{"compound": "HfTa2Nb3C6", "space_group": "Cm", "system": "-3% biaxial strain in the (100) plane", "method": "DFT-PBEsol", "longest Ta bond length in the first coordination shell [Å]": 2.201, "out-of-plane strain ε_⊥ for the (100) orientation [%]": 2.161}
{"compound": "TaWCN", "space_group": "Pmm2", "system": "+3% uniaxial strain along [001]", "method": "DFT-PBE", "longest Ta bond length in the first coordination shell [Å]": 2.286, "strain averaged over the two transverse directions [%]": -0.617}
{"compound": "TaW3S8", "space_group": "Cm", "system": "-2% biaxial strain in the (100) plane", "method": "PBE+D3(BJ)", "longest Ta bond length in the first coordination shell [Å]": 2.448, "out-of-plane strain ε_⊥ for the (100) orientation [%]": 0.845}
{"compound": "TaNb5As2P4", "space_group": "Imm2, No. 44", "method": "DFT-PBEsol", "longest Ta bond length in the first coordination shell [Å]": 2.542}
{"compound": "Ta2NbGe6", "space_group": "C222, No. 21", "system": "ε_biax = +2% in the (010) plane", "method": "DFT-PBEsol", "longest Ta bond length in the first coordination shell [Å]": 2.908, "out-of-plane strain ε_⊥ for the (010) orientation [%]": -0.921}
{"compound": "TiTa3NbC5", "space_group": "Imm2", "system": "+0.75% uniaxial strain along [001]", "method": "DFT-PBE", "longest Ta bond length in the first coordination shell [Å]": 2.248, "strain averaged over the two transverse directions [%]": -0.170}
{"compound": "TaNbO5", "space_group": "Pmc21, No. 26", "system": "ε_biax = -1.2% in the (010) plane", "method": "DFT-PBEsol", "longest Ta bond length in the first coordination shell [Å]": 2.050, "out-of-plane strain ε_⊥ for the (010) orientation [%]": -0.014}
{"compound": "Ta2O5", "space_group": "Pmm2", "method": "DFT-PBEsol", "longest Ta bond length in the first coordination shell [Å]": 2.330}
{"compound": "HfTa2C3", "space_group": "Immm, No. 71", "method": "DFT (LDA)", "longest Ta bond length in the first coordination shell [Å]": 2.232}
{"compound": "TaVO5", "space_group": "Pm", "system": "at 1.5 GPa", "method": "DFT-PBE", "longest Ta bond length in the first coordination shell [Å]": 2.136, "relative volume change [%]": -1.937}
{"compound": "TaNb2N3", "space_group": "Cm, No. 8", "system": "+0.75% axial strain in the [010] direction", "method": "DFT-PBEsol", "longest Ta bond length in the first coordination shell [Å]": 2.220, "strain averaged over the two transverse directions [%]": -0.176}
{"compound": "TiTaSiGe", "space_group": "Pmmm", "system": "+1.5% biaxial strain in the (001) plane", "method": "DFT-PBEsol", "longest Ta bond length in the first coordination shell [Å]": 2.953, "out-of-plane strain ε_⊥ for the (001) orientation [%]": -1.405}
{"compound": "TiTaAl6", "space_group": "Cmmm, No. 65", "system": "ε_biax = +3% in the (001) plane", "method": "DFT (LDA)", "longest Ta bond length in the first coordination shell [Å]": 2.908, "out-of-plane strain ε_⊥ for the (001) orientation [%]": -0.660}
{"compound": "D0a TaNi3", "method": "DFT-PBE", "longest Ta bond length in the first coordination shell [Å]": 2.641}
{"compound": "NaTa3O8", "space_group": "Pmmn, No. 59", "system": "+1.2% axial strain in the [010] direction", "method": "DFT-PBEsol", "longest Ta bond length in the first coordination shell [Å]": 2.030, "strain averaged over the two transverse directions [%]": -0.357}
{"compound": "M'-YTaO4", "space_group": "P2/c", "system": "+2.4% biaxial strain in the (010) plane", "method": "DFT-PBEsol", "longest Ta bond length in the first coordination shell [Å]": 2.217, "out-of-plane strain ε_⊥ for the (010) orientation [%]": -2.260}
{"compound": "Ti2TaAl3", "space_group": "Pmmm, No. 47", "system": "ε_biax = +1% in the (100) plane", "method": "DFT-PBEsol", "longest Ta bond length in the first coordination shell [Å]": 2.857, "out-of-plane strain ε_⊥ for the (100) orientation [%]": -0.524}
{"compound": "Hf2TaNi2Si3", "space_group": "Cm, No. 8", "system": "ε_biax = -1.6% in the (001) plane", "method": "DFT-PBEsol", "longest Ta bond length in the first coordination shell [Å]": 3.432, "out-of-plane strain ε_⊥ for the (001) orientation [%]": 1.353}
{"compound": "NaLiTaNbO6", "space_group": "C2, No. 5", "system": "-1.5% axial strain in the [001] direction", "method": "DFT-PBE", "longest Ta bond length in the first coordination shell [Å]": 2.054, "strain averaged over the two transverse directions [%]": 0.113}
{"compound": "NaLiGe2Ta2O10", "space_group": "C2, No. 5", "system": "2 GPa", "method": "DFT-PBEsol", "longest Ta bond length in the first coordination shell [Å]": 2.011, "relative volume change [%]": -2.543}
{"compound": "TaNbW2C2N2", "space_group": "Pmm2, No. 25", "system": "ε_biax = +1.5% in the (001) plane", "method": "DFT (r2SCAN)", "longest Ta bond length in the first coordination shell [Å]": 2.243, "out-of-plane strain ε_⊥ for the (001) orientation [%]": -0.771}
{"compound": "TaRuSi", "space_group": "Ima2, No. 46", "method": "DFT (r2SCAN)", "longest Ta bond length in the first coordination shell [Å]": 2.858}
{"compound": "TaNb2C3", "space_group": "Immm", "system": "-2.25% uniaxial strain along [001]", "method": "DFT (r2SCAN)", "longest Ta bond length in the first coordination shell [Å]": 2.244, "strain averaged over the two transverse directions [%]": 0.533}
{"compound": "TaSbO5", "space_group": "Pm, No. 6", "system": "ε_biax = -1.5% in the (001) plane", "method": "DFT-PBEsol", "longest Ta bond length in the first coordination shell [Å]": 2.212, "out-of-plane strain ε_⊥ for the (001) orientation [%]": 0.581}